Calculated properties

crystal & space group & method & E_form [eV/atom] \\
\hline
Zr₄V₄Ni₃Ru & Pm, monoclinic & r²SCAN & -0.28 \\